Simulation summary

When one impact of a neutral 35 eV Ar atom on amorphous Al₂O₃ (bare surface) (0° incidence, aimed 0.1 Å from the midpoint of the widest opening between the uppermost atoms, line of flight 0.60 Å from an O atom lying 1.6 Å beneath the top and 1.78 Å from an Al atom lying 1.7 Å beneath the top, T_slab = 0 K, at the force maximum on the projectile) is calculated with PBEsol on r²SCAN geometries (remark: not checked against measurements; one trajectory, not a mean; a learned potential made the glass), the potential energy relative to the slab at rest and the projectile at infinity is 10.27 eV.